Computed values

crystal & space group & system & method & result \\
\hline
Mo1 Si2 V1 & Pmm2 & keeping the TiMoSi$_{2}$ lattice & HSE06 hybrid DFT & density of states within about 0.2 eV of the Fermi energy 0.527 states/eV per atom; mean Fermi speed 5.101 10⁵ m/s \\
In1 Pt2 Y1 & Fm$\bar{3}$m & keeping the ScPt$_{2}$In lattice & r2SCAN meta-GGA & density of states within about 0.2 eV of the Fermi energy 0.392 states/eV per atom; mean Fermi speed 8.875 10⁵ m/s \\
Mg1 Ru4 Zr1 & F$\bar{4}$3m & - & PBEsol+SOC & density of states within about 0.2 eV of the Fermi energy 1.143 states/eV per atom \\
Au3 Ga4 Pt1 & P4/mmm & - & GGA-PBEsol & density of states within about 0.2 eV of the Fermi energy 0.310 states/eV per atom \\
trigonal BaSi$_{2}$ & - & ε$_{biax}$ = +0.75% in the (10$\bar{1}$0) plane & r2SCAN meta-GGA & density of states within about 0.2 eV of the Fermi energy 0.277 states/eV per atom; mean Fermi speed 5.616 10⁵ m/s; E$_{strain}$ 0.775 meV atom⁻¹; direction-averaged in-plane stress σ$_{ip}$ (positive for tension) 0.742 GPa \\
WNb2C3 & Amm2 & on the lattice of WMo2C3 & HSE06 hybrid DFT & density of states within about 0.2 eV of the Fermi energy 0.410 states/eV per atom \\
Al1 Cu1 Ni1 Ti1 & F$\bar{4}$3m & +1% biaxial strain parallel to (001), zero out-of-plane strain & vdW-DF-C09 & density of states within about 0.2 eV of the Fermi energy 0.519 states/eV per atom; mean Fermi speed 3.113 10⁵ m/s; E$_{strain}$ 3.016 meV atom⁻¹; direction-averaged in-plane stress σ$_{ip}$ (positive for tension) 3.501 GPa \\
W2PtNi & Pmm2 & - & GGA-PBEsol & density of states within about 0.2 eV of the Fermi energy 0.693 states/eV per atom; mean Fermi speed 3.672 10⁵ m/s; G$_{Hill}$ 129.6 GPa; Young's modulus (Voigt–Reuss–Hill average) 340.5 GPa; ħω_p (directional average) 4.930 eV; direction-averaged resistivity scaling figure of merit (ρ$_{0λ}$) 9.737 10⁻¹⁶ Ω m² \\